Calculated properties

formula, space group, case, theory, Mo-Al bond length (most elongated bond of this type) under a shear strain of 0% [Å], Mo-Al bond length (most elongated bond of this type) under a shear strain of 1.4% [Å], Mo-Al bond length (most elongated bond of this type) under a shear strain of 3.5% [Å], Mo-Al bond length (most elongated bond of this type) under a shear strain of 7% [Å], Mo-Al bond length (most elongated bond of this type) under a shear strain of 10.5% [Å], Mo-Al bond length (most elongated bond of this type) under a shear strain of 14% [Å]
intermetallic Mo3Al, "Pm-3n, no. 223", "Cr3Si prototype, fully relaxed shear in the (001)[010] slip system", r²SCAN, 2.765, 2.778, 2.800, 2.838, 2.881, 2.926